Calculated properties

We ran HISS on N on C's site with added H near the interface of nitrided SiO2 on the polar faces of 4H-SiC (4H-SiC (0001) Si-face/SiO<sub>2</sub> after nitridation, interface 1, 1.4 Å into the 4H-SiC) (remark: one site in one model; the same calculation in HSE06 missed its lab check) and found that its E<sub>t</sub> − E<sub>v</sub> (0/-1), 4H-SiC is 3.57 eV.